Calculated properties

Q: What does r²SCAN give for the (11-20) surface of Sc2Te3 in R-3 (7.0 Å film)?
A: The surface energy is 0.53 J/m2.

Task: estimate the PET-MAD-S 1.6 (machine-learned potential) result for the (010) surface of InAl2NAs2 in Cm (5.6 Å film).
Answer: surface energy 0.73 J/m2

Q: What does GGA-PBEsol give for the (101) surface plane of tetragonal Ag2HgI4 (silver mercury iodide) in I-42m (film thickness 11.3 Å)?
A: The surface energy is 0.11 J/m2.

Q: What does PET-OMAD-S (machine-learned potential) give for the (001) surface plane of orthorhombic Sr2Ag intermetallic in Pnma (film thickness 11.1 Å)?
A: The surface energy is 0.39 J/m2.

Q: What does GGA-PBEsol give for the (10-10) surface plane of hexagonal LaPd2Ga intermetallic in P6_3/mmc (film thickness 3.8 Å)?
A: The surface energy is 1.51 J/m2.

Q: What does PET-OMat-S (machine-learned potential) give for the (010) surface plane of monoclinic magnesium cadmium mercury selenide (Mg2CdHgSe4) in Cm (film thickness 8.6 Å)?
A: The surface energy is 0.30 J/m2.

Q: What does HSE give for the (11-20) surface plane of rhombohedral tantalum titanium carbide (Ta3TiC4) in R-3m (film thickness 4.7 Å) (remark: doubtful: it includes the strain energy of another functional's geometry)?
A: The surface energy is 3.91 J/m2.

Task: estimate the r²SCAN result for the (100) surface of Pt8Al in I4/mmm (12.4 Å film).
Answer: surface energy 2.23 J/m2

Task: estimate the MACE-MPA-0 (machine-learned potential) result for the (100) surface plane of tetragonal platinum germanide (Pt8Ge) in I4/mmm (film thickness 4.1 Å).
Answer: surface energy 1.91 J/m2

Q: What does PET-OMat-S (machine-learned potential) give for the (110) surface plane of tetragonal YSc8 intermetallic in I4/mmm (film thickness 20.7 Å)?
A: The surface energy is 1.00 J/m2.

Task: estimate the SevenNet-0 (machine-learned potential) result for the (11-20) surface plane of trigonal barium scandium sulfide (BaSc2S3) in P-3m1 (film thickness 5.7 Å).
Answer: surface energy 0.55 J/m2

Task: estimate the PET-OMat-S (machine-learned potential) result for the (001) surface of Ta4NbC4 in I4/m (8.9 Å film).
Answer: surface energy 1.67 J/m2

Task: estimate the GGA-PBEsol result for the (11-20) surface plane of rhombohedral cesium platinum fluoride (CsPtF6) in R-3m (film thickness 8.0 Å).
Answer: surface energy 0.07 J/m2

Task: estimate the r²SCAN+rVV10 result for the (11-20) surface of ScSe in P-6m2 (5.4 Å film).
Answer: surface energy 1.06 J/m2

Task: estimate the GGA-PBEsol result for the (110) surface plane of tetragonal titanium sulfide (Ti5S4) in I4/m (film thickness 13.2 Å).
Answer: surface energy 0.74 J/m2

Q: What does PET-OMat-S (machine-learned potential) give for the (001) surface plane of monoclinic V2Pd5 intermetallic in C2/c (film thickness 3.5 Å)?
A: The surface energy is 1.87 J/m2.